Simulation summary

Task: estimate the r²SCAN result for Al3ZnLa [I4mm].
Answer: magnetic moment 0.00 μB/atom

Q: What does r²SCAN give for Co2BaSi2 [I4/mmm]?
A: The magnetic moment is 0.00 μB/atom.

Q: What does r2SCAN+D4 give for Bi2SeS2 [P3m1]?
A: The mass density is 6.73 g/cm3 and the energy above the lowest-energy combination of other phases is 19 meV/atom.

Q: What does r2SCAN+rVV10 give for monoclinic Na3YCl6 [P21/c]?
A: The mass density is 2.53 g/cm3, the energy above the lowest-energy combination of other phases is 5 meV/atom and the cohesive energy (E_coh) is 3.93 eV per atom.

Task: estimate the r2SCAN+U+rVV10 result for AgFeOBr2 [P21/m].
Answer: mass density 5.23 g/cm3 and energy above the lowest-energy combination of other phases 56 meV/atom

Task: estimate the r²SCAN result for Rh5La2B4 [Fmmm].
Answer: bulk modulus K 186 GPa

Task: estimate the r2SCAN+rVV10 result for V2ThO6 [I4/mmm].
Answer: formation enthalpy -2.99 eV per atom

Q: What does r2SCAN+rVV10 give for Ta3Ni11Se2 [I4/mmm]?
A: The mass density is 10.52 g/cm3, the energy above the lowest-energy combination of other phases is 73 meV/atom, the cohesive energy (E_coh) is 5.56 eV per atom and the density of states at the Fermi energy is 0.53 per eV per atom.

Q: What does DD-r2SCANH with spin-orbit coupling give for SiTeS [R-3]?
A: The calculated VBM–CBM gap is 3.49 eV.

Task: estimate the r2SCAN+rVV10 result for CsCoF4 [P4/mmm].
Answer: calculated min. direct gap 1.32 eV

Task: estimate the HSE result for Cu2ZnSnS4 [I-4].
Answer: calculated VBM–CBM gap 1.44 eV

Task: estimate the r²SCAN result for BaGeN2 [I-42d].
Answer: mass density 6.26 g/cm3, energy above the lowest-energy combination of other phases 60 meV/atom and cohesive energy (E_coh) 4.50 eV per atom

Task: estimate the r²SCAN result for Hf3V2Si3 [P63/mcm].
Answer: mass density 9.40 g/cm3 and cohesive energy (E_coh) 6.09 eV per atom

Task: estimate the r²SCAN result for TaHfSrTlO6 [F-43m].
Answer: formation enthalpy -3.04 eV per atom

Q: What does r²SCAN give for FeCrO3 [Pnma]?
A: The formation enthalpy is -2.04 eV per atom.

Task: estimate the r2SCAN+rVV10 result for Pb2Na2Se3 [C2/c].
Answer: atomic volume 29.7 Å³/atom

Task: estimate the r²SCAN result for LiCrH2 [P4/nmm].
Answer: mass density 3.08 g/cm3, cohesive energy (E_coh) 2.56 eV per atom and density of states at the Fermi energy 0.17 per eV per atom

Q: What does GGA-PBE give for TlZnF3 [Pm-3m]?
A: The formation enthalpy is -2.09 eV per atom.

Task: estimate the r²SCAN result for Hg2CuCsS3 [P42/mmc].
Answer: atomic volume 25.7 Å³/atom

Q: What does GGA-PBE give for ordered Ga0.5Al0.5N [Pna21]?
A: The shear modulus of elasticity is 112 GPa and the Young's modulus is 278 GPa.

Task: estimate the r2SCAN+U result for NbMnO4 [Pc].
Answer: formation enthalpy -2.57 eV per atom

Task: estimate the GGA-PBE result for ZnCuKTe2 [I-4m2].
Answer: atomic volume 28.0 Å³/atom

Task: estimate the r2SCAN+rVV10 result for GdCl2 [R3m].
Answer: formation enthalpy -2.43 eV per atom

Q: What does r2SCAN+U give for LiCoAsO4 (lithium cobalt arsenate) [Imma]?
A: The mass density is 4.92 g/cm3.